{"compound": "lead bismuth oxide PbBi2O4", "space_group": "C2/m", "method": "r2SCAN+rVV10", "formation energy [eV/atom]": -1.2}
{"compound": "LiSrCaMg2AlN4", "space_group": "C2/m", "method": "DFT (r2SCAN)", "formation energy [eV/atom]": -1.0}
{"compound": "Ti-Ru-Ir-Al compound TiRuIrAl", "space_group": "F-43m", "method": "DFT (r2SCAN)", "formation energy [eV/atom]": -1.1}
{"compound": "Cs5AuI4", "space_group": "C2/m", "method": "r2SCAN+rVV10", "formation energy [eV/atom]": -1.5}
{"compound": "tin arsenide Sn5As6", "space_group": "C2/m", "method": "DFT (r2SCAN)", "formation energy [eV/atom]": 0.1}
{"compound": "mercury selenide HgSe", "space_group": "Pa-3", "method": "r2SCAN+rVV10", "formation energy [eV/atom]": -0.2, "observed": "HgSe (α, F-43m): formation enthalpy -57.011 kJ/mol, or -0.29544 eV/atom (298 K)"}
{"compound": "CaSn2Ru(SO4)6", "space_group": "R3", "method": "HSEsol", "formation energy [eV/atom]": -1.6}
{"compound": "barium lead oxide Ba3Pb2O3", "space_group": "P4/nmm", "method": "r2SCAN+rVV10", "formation energy [eV/atom]": -2.1}
{"compound": "BaSrGaSbO6", "space_group": "F-43m", "method": "r2SCAN+rVV10", "formation energy [eV/atom]": -2.5}
{"compound": "yttrium aluminum nitride Y2AlN3", "space_group": "C2/c", "method": "DFT (r2SCAN)", "formation energy [eV/atom]": -1.7}
{"compound": "lead tantalum oxide Pb5Ta4O15", "space_group": "P-3m1", "method": "hybrid DFT (HSE06)", "formation energy [eV/atom]": -2.2}
{"compound": "GeAs2Te5", "space_group": "Pnma", "method": "DFT (PBEsol)", "formation energy [eV/atom]": 0.0}
{"compound": "K2Y4(CN2)7", "space_group": "C2/m", "method": "DFT (r2SCAN)", "formation energy [eV/atom]": -0.9}
{"compound": "TaNi13Pd2Al4", "space_group": "P4/mmm", "method": "DFT (r2SCAN)", "formation energy [eV/atom]": -0.4}
{"compound": "neodymium yttrium aluminum oxide Nd3YAl4O12", "space_group": "R-3c", "method": "hybrid DFT (HSE06)", "formation energy [eV/atom]": -3.4}
{"compound": "silver tantalum nickel selenide Ag2TaNiSe4", "space_group": "P-42m", "method": "DFT (r2SCAN)", "formation energy [eV/atom]": -0.5}
{"compound": "barium thorium arsenide BaThAs2", "space_group": "P6_3/mmc", "method": "DFT (r2SCAN)", "formation energy [eV/atom]": -1.6}
{"compound": "chromium niobium sulfide Cr3Nb9S16", "space_group": "P2_1", "method": "DFT (r2SCAN)", "formation energy [eV/atom]": -1.2}
{"compound": "Fe5Ni7", "space_group": "C2/m", "method": "DFT (r2SCAN)", "formation energy [eV/atom]": -0.1}
{"compound": "Nb3Mo18Tc4S47", "space_group": "P3", "method": "r2SCAN+rVV10", "formation energy [eV/atom]": -1.0}
{"compound": "Cd2Be3Se4S", "space_group": "P2_1", "method": "r2SCAN+rVV10", "formation energy [eV/atom]": -0.9}
{"compound": "ordered Cd0.5Zn0.5MnTe2", "space_group": "I-42m", "method": "r2SCAN+rVV10", "formation energy [eV/atom]": -0.5}
{"compound": "Na12Ce7O19(O2)", "space_group": "P1", "method": "DFT (r2SCAN)", "formation energy [eV/atom]": -2.6}
{"compound": "Er2O2Se", "space_group": "P-3m1", "method": "DFT (r2SCAN)", "formation energy [eV/atom]": -3.5}
{"compound": "CoGeTeO6", "space_group": "Cmm2", "method": "r2SCAN+U", "formation energy [eV/atom]": -1.5}
{"compound": "Pd3AsS5", "space_group": "P2_1/c", "method": "DFT (r2SCAN)", "formation energy [eV/atom]": -0.3}
{"compound": "Ce-Sn compound Ce4Sn3", "space_group": "I-43d", "method": "r2SCAN+rVV10", "formation energy [eV/atom]": -0.8}
{"compound": "molybdenum osmium nitride Mo2Os2N", "space_group": "P6_3/mmc", "method": "DFT (r2SCAN)", "formation energy [eV/atom]": -0.3}
{"compound": "ZrWC2", "space_group": "R-3m", "method": "DFT (r2SCAN)", "formation energy [eV/atom]": -0.5}
{"compound": "calcium vanadium boride CaV17B36", "space_group": "P6/mmm", "method": "DFT (r2SCAN)", "formation energy [eV/atom]": -0.7}
{"compound": "NaAgBeSiS4", "space_group": "C222_1", "method": "DFT (r2SCAN)", "formation energy [eV/atom]": -0.9}
{"compound": "lithium zirconium nitride Li17Zr9N17", "space_group": "P3m1", "method": "r2SCANh", "formation energy [eV/atom]": -1.3}